Computed values

crystal	space group	case	experimental value	theory	result
α-PbO2-type germanium dioxide	-	(0 2 1)-oriented surface	-	r2SCAN	surface energy 1.29 J/m2
Sn2Ag3Ge3P6	I-43m, no. 217	-	-	HSE06	calculated least direct gap 0.53 eV
Al2CoFe4	R-3m, no. 166	(01-18)-oriented surface	-	r2SCAN	surface energy 2.22 J/m2
Cu3In2GaSe6	C2	-	-	Boltzmann equation in the hybrid HSE06	ratio of the best direction's lattice thermal conductivity to the worst's at 300 K by the Boltzmann equation in HSE06 1.11; lattice thermal conductivity in its worst direction at 300 K by the Boltzmann equation in HSE06 4.82 W/(m K); mean width of the phonons, as a share of their frequency, at 300 K by the Boltzmann equation in HSE06 2.70 %; mean lattice thermal conductivity in HSE06 at 300 K 5.17 W/(m K)
CaB2C2	I4/mcm, no. 140	-	-	Boltzmann equation in r2SCAN	share of the lattice thermal conductivity that is tunnelling between modes at 300 K by the Boltzmann equation in r2SCAN 1.10 %; ratio of the best direction's lattice thermal conductivity to the worst's at 300 K by the Boltzmann equation in r2SCAN 3.10; lattice thermal conductivity in its worst direction at 300 K by the Boltzmann equation in r2SCAN 14.39 W/(m K); mean width of the phonons, as a share of their frequency, at 300 K by the Boltzmann equation in r2SCAN 0.52 %; mean lattice thermal conductivity at 300 K by the Boltzmann equation in r2SCAN 34.58 W/(m K); mean lattice thermal conductivity in r2SCAN at 300 K in grains of 20 nm 14.6 W/(m K)
MnBa2Te3	Pnma, no. 62	-	-	r2SCAN+rVV10	magnetic moment 0.00 μB/atom
Na4SiO4 (sodium orthosilicate)	P-1, no. 2	-	density 2.5 g/cm³	HSE06	calculated least direct gap 5.07 eV; density 2.66 g/cm³; energy above competing phases -69 meV/atom
CaGe3Se4	R3m, no. 160	(11-20)-oriented surface	-	r2SCAN	surface energy 0.29 J/m2
CuSiAsS	R3m, no. 160	-	-	HSE06	formation energy -0.38 eV/atom
ordered GdI0.5Cl2.5	Pm, no. 6	(1 0 1)-oriented surface	-	r2SCAN	surface energy 0.08 J/m2
AgZrMg	P4/nmm, no. 129	-	-	r2SCAN	density 6.08 g/cm³; energy above competing phases 5 meV/atom; cohesive energy 3.56 eV/atom; states at Fermi level 0.32 per eV per atom
AuCu3-type In3Y	Pm-3m, no. 221	-	-	isotropic Eliashberg theory in r2SCAN	superconducting temperature by isotropic Eliashberg theory in r2SCAN, with any correction for spin-orbit coupling 1.0 K
Ba5Al6O14	Cmc21	-	-	an optimally tuned hybrid (PBE-based)	tuned share of exact exchange at short range 29.5 %; spread of the Wannier function that it's tuned on 1.33 Å²
CoTi5Sb2	I4/mcm, no. 140	-	-	r2SCAN	width of the hyperbolic range of photon energy 0.00 eV; chroma C* 3; lightness L* 77; redness a* 0.00; yellowness b* 3; least plasma energy over polarisations 1.90 eV
ZnMg2Sc	I4/mmm, no. 139	(1 1 6)-oriented surface	-	r2SCAN	work function 3.67 eV
RuNi2	C2/m, no. 12	-	-	r2SCAN	magnetic moment 0.43 μB/atom
CdAgTlTe3	Cm, no. 8	-	-	r2SCAN+rVV10	magnetic moment 0.00 μB/atom
wurtzite-kesterite ZnAg2SiS4	-	temperature: 300, mass of: Ag, mass: 24.3	-	Boltzmann equation in r2SCAN, with Ag's mass set to 24.3	share of the lattice thermal conductivity that is tunnelling between modes at 300 K by the Boltzmann equation in r2SCAN, with one element's mass changed 17.23 %; share of the heat-carrying phonons' scattering that is by four-phonon collisions at 300 K by the Boltzmann equation in r2SCAN, with one element's mass changed 22.7 %; free path beyond which half of the heat is carried at 300 K by the Boltzmann equation in r2SCAN, with one element's mass changed 32.6 nm; lattice thermal conductivity along a at 300 K by the Boltzmann equation in r2SCAN, with one element's mass changed 1.58 W/(m K); lattice thermal conductivity along b at 300 K by the Boltzmann equation in r2SCAN, with one element's mass changed 1.37 W/(m K); lattice thermal conductivity along c at 300 K by the Boltzmann equation in r2SCAN, with one element's mass changed 1.47 W/(m K)
ordered Hf0.5Zr0.5Ru	Fm-3m, no. 225	-	-	r2SCAN	volume 17.1 Å³/atom
MgSnO3 (magnesium metastannate)	R3c, no. 161	-	MgSnO3 (phase not stated): thermal conductivity 0.0808 W/(cm K) (321.7 K, bulk density 5.18 g/cm3, water absorption 0.26%)	Boltzmann equation in r2SCAN	share of the lattice thermal conductivity that is tunnelling between modes at 300 K by the Boltzmann equation in r2SCAN 1.48 %; ratio of the best direction's lattice thermal conductivity to the worst's at 300 K by the Boltzmann equation in r2SCAN 1.24; lattice thermal conductivity in its worst direction at 300 K by the Boltzmann equation in r2SCAN 16.54 W/(m K); mean width of the phonons, as a share of their frequency, at 300 K by the Boltzmann equation in r2SCAN 1.02 %; mean lattice thermal conductivity in r2SCAN at 300 K 17.86 W/(m K)
ordered In0.75Al0.25N	Cm, no. 8	(0 1 0)-oriented surface	-	r2SCAN	ionization potential 5.50 eV
GaZnAsS	R3m, no. 160	-	-	HSE06	calculated least direct gap 0.89 eV; density 4.66 g/cm³; energy above competing phases 31 meV/atom
K2PtO2	Immm	-	-	phonons at Γ and the response to a field (r2SCAN+rVV10)	static permittivity, as AMSET was given it 7.7; polar phonon's effective energy 34 meV
ordered Zr0.8Ti0.2N	I4/m, no. 87	-	-	r2SCAN	spread of the superconducting gap over the Fermi surface in r2SCAN, with any correction for spin-orbit coupling 43 %; London penetration depth without defects 37 nm; coherence length without defects in r2SCAN, with any correction for spin-orbit coupling 35 nm; product of λ and the phonons' mean square energy in r2SCAN, with any correction for spin-orbit coupling 1161 meV²; logarithmic mean energy of the phonons that couple in r2SCAN, with any correction for spin-orbit coupling 24.2 meV